First-principles data

| crystal | symmetry | case | theory | electronic density of states near the Fermi level (within about 0.2 eV) [states/eV per atom] |
|---|---|---|---|---|
| CoCu2Al3 | Fmm2, #42 | at 2.5 GPa | DFT-PBEsol | 0.485 |